Simulation summary

| Compound | Space group | Case | measured | Theory | Calculated band gap [eV] |
|---|---|---|---|---|---|
| molybdenum | - | +2.4% uniaxial deformation along [111], cell otherwise fixed | unstrained Mo (Im-3m): band gap = 0 eV (a metal, no gap) | DFT-PBEsol | 0.0 |
| NiCO3 | R-3c | +2% uniaxial strain along [11-20], other dimensions held | - | DFT (r2SCAN) | 2.9 |
| Bi1 K1 O6 Zr2 | I-42m | - | - | DFT-PBEsol | 2.4 |
| Al1 Ga2 In2 N5 | R3m | +3% uniaxial deformation along [11-20], cell otherwise fixed | - | DFT (LDA) | 0.6 |
| Ag1 Cl2 Na1 | P-3m1 | (0001)-plane biaxial strain: -0.75% | - | HSE06@PBE | 3.1 |
| Al2 Lu1 O6 Y1 | P4/mmm | pressurized to 16 GPa | - | DFT-PBEsol | 3.0 |
| ordered Sb2Se0.5Te2.5 | P1 | (100)-plane biaxial strain: +2% | - | HSE06@PBE | 0.4 |
| silicon(IV) oxide | P6222 | - | SiO2 (phase not stated): band gap = 9.0 eV (indirect) | LAK | 6.0 |